Simulation summary

We ran PET-MAD (a learned potential) on a Σ11(113) grain boundary in Ir with substitutional P at the loose site and found that its E_seg per defect is -0.941 eV, its GB energy is -0.771 J/m2 and its volume expansion per unit boundary area is 1.28 Å.
When oxygen adsorbed on Cu(111) strained by +10% is calculated with HSE06 (VASP), the O adsorption energy at 1/4 ML coverage is -1.36 eV, the O adsorption energy (θ = 1/4 → 1/2 ML) is -0.537 eV, the differential Ead of O (θ from 1/2 to 1 ML) is 0.974 eV and the change in work function at a coverage of 1/4 monolayer is 0.62 eV.
When oxygen adsorbed on Ir(111) strained by +6.5% is calculated with PET-MAD (a learned potential), the O adsorption energy at 1/4 ML coverage is -3.52 eV, the O adsorption energy (θ = 1/4 → 1/2 ML) is -2.56 eV, the differential Ead of O (θ from 1/2 to 1 ML) is -1.75 eV and the ν⊥(O) at 1/4 ML is 383 cm^-1.
We ran HSE06 (VASP, free layers: 2, layers: 4) on oxygen on Os(0001) at -1% strain and found that its O adsorption energy at 1/4 ML coverage is -2.60 eV and its change in work function at a coverage of 1/4 monolayer is 0.04 eV.
We ran r2SCAN (VASP, relaxed) on a-Ti0.50Si0.50/Si contact sample 22 with interstitial Se in the film (site 3, neighbors: 1 Ti, 6 Si) and found that its energy change on segregation from the bulk is -1.46 eV, its ΦBn shift is -0.0389 eV and its change in volume relative to the undoped structure is 14.0 Å³.
When the antimony dopant on germanium site 20 (surrounded by 7 Ti, 1 Ge and 1 Si) in an amorphous Ti0.50(Si,Ge)0.50 contact layer on Si0.5Ge0.5 (wide sample 6) is calculated with r2SCAN (VASP, relaxed, force limit: 0.01, spin orbit: False), the energy change on segregation from the bulk is -0.555 eV, the ΦBn shift is -0.00385 eV and the change in volume relative to the undoped structure is 5.90 Å³.
When a-Ti0.62(Si,Ge)0.38/Si0.5Ge0.5 contact sample 3 with Sn incorporated on Ge site 3 (layer 1, neighbouring atoms: 3 Ti, 1 Ge, 2 Si) is calculated with PET-MAD (a learned potential, unrelaxed), the energy change on segregation from the bulk is -0.0513 eV.
When an amorphous Ti0.50Si0.50 contact on Si (sample 15) with In in place of the Si atom at site 4 in the film (adjacent to 6 Ti and 2 Si) is calculated with r2SCAN, the change in volume relative to the undoped structure is 5.81 Å³, the E_res after dopant removal is 0.00088 eV and the magnitude of the volume change remaining once the dopant is removed is 0.032 Å³.